First-principles data

crystal & symmetry & system & theory & band gap calculated using r²SCAN+U with explicit 4f electrons [eV] \\
\hline
CaEu3N2Br2 & Cm & - & r2SCAN+U, with Eu²⁺ and U = 5 eV & 1.00 \\
Eu$_2$Sr$_2$Sb$_2$O & I4/mmm & - & r2SCAN+U, with Eu²⁺ and U = 5 eV & 0.62 \\
TaAlEu$_2$O$_6$ & Fm$\bar{3}$m & - & r2SCAN+U, with Eu²⁺ and U = 5 eV & 2.09 \\
EuLi$_2$BO$_4$ & I$\bar{4}$2m & U: 5, valence: 3 & r2SCAN+U, with Eu³⁺ and U = 5 eV & 1.44 \\
CaEu2(PO4)2 & R-3m & - & r2SCAN+U, with Eu²⁺ and U = 5 eV & 3.78 \\
BiEu$_2$As & P6$_3$/mmc & - & r2SCAN+U, with Eu²⁺ and U = 5 eV & 0.00 \\
EuAsO4 & I41/a & U: 5, valence: 3 & r2SCAN+U, with Eu³⁺ and U = 5 eV & 1.97 \\
Eu$_2$H$_3$I & P$\bar{3}$m1 & - & r2SCAN+U, with Eu²⁺ and U = 5 eV & 1.09 \\